{"compound": "Cs2SnBr4I2", "space_group": "I4/mmm", "method": "M06-SX", "electron effective mass m* [m₀]": 0.36}
{"compound": "Lu3Sb3TeO12", "space_group": "P1", "method": "r2SCAN+D3(BJ)", "electron effective mass m* [m₀]": 1.21}